Simulation summary

Task: estimate the mTASK result for the (100) surface of ScAuAg [P4/nmm] (3.5 Å film).
Answer: mean density of states in a window of roughly ±0.2 eV centred on E$_F$ 0.724 states/eV per atom

Q: What does LDA give for Ca2N2S [C2/c]?
A: The mean density of states in a window of roughly ±0.2 eV centred on E$_F$ is 0.506 states/eV per atom.